Computed values

We ran DFT (r2SCAN) on the recoil ejection of O from the surface of bare wz-ZnO(10-10) (O atom 0.99 Å below the topmost atom, with 4 O-Zn bonds to the surface, recoil along the outward surface normal, 1.34 nm² cell, 0 K) and found that its mean length of its O-Zn bonds to the surface (before the kick) is 1.96 Å, its Bader charge of the kicked O (before the kick) is -1.25 e and its mean Bader charge of the Zn bonded to it (before the kick) is 1.24 e.